The (10-10) face of rhombohedral Ba<sub>3</sub>Al<sub>3</sub>SiGe<sub>2</sub> (space group R32) (6.6-Å-thick slab) was studied in r²SCAN+D3(BJ), where its density of states N(E) averaged over approximately E<sub>F</sub> ± 0.2 eV equals 0.360 states/eV per atom.
Within vdW-DF-cx, the (101) face of tetragonal MoNi (space group P4/mmm) (12.8-Å-thick slab) is found to have a density of states N(E) averaged over approximately E<sub>F</sub> ± 0.2 eV of 1.004 states/eV per atom.
The (100) face of tetragonal ordered Hf<sub>0.5</sub>Zr<sub>0.5</sub>C (space group P4/nmm) (6.6-Å-thick slab) was studied in DFT (PBE), where its density of states N(E) averaged over approximately E<sub>F</sub> ± 0.2 eV equals 0.294 states/eV per atom.
The (110) face of orthorhombic ordered Hf<sub>0.5</sub>Ti<sub>0.5</sub>Si (space group Pmc2<sub>1</sub>) (9.0-Å-thick slab) was studied in PW91, where its density of states N(E) averaged over approximately E<sub>F</sub> ± 0.2 eV equals 0.722 states/eV per atom.
Within DFT (PBE), the (10-10) surface of hcp Ni (space group P63/mmc) (6.5 Å film) is found to have a density of states N(E) averaged over approximately E<sub>F</sub> ± 0.2 eV of 2.013 states/eV per atom, a spin polarization around the Fermi energy of -83.89 % and a largest local spin magnetic moment μ<sub>spin</sub> of 0.719 Bohr magnetons.
The (11-20) surface of LiIr (space group P-6m2) (4.0 Å film) was studied in DFT (PBEsol), where its density of states N(E) averaged over approximately E<sub>F</sub> ± 0.2 eV equals 1.137 states/eV per atom.
Within DFT (PBE), the (100) surface of LaFe2Si2 (space group I4/mmm) (6.1 Å film) (remark: doubtful) is found to have a density of states N(E) averaged over approximately E<sub>F</sub> ± 0.2 eV of 1.435 states/eV per atom.
β-GaTe was studied in PBE+D3(BJ), where its density of states N(E) averaged over approximately E<sub>F</sub> ± 0.2 eV equals 0.017 states/eV per atom.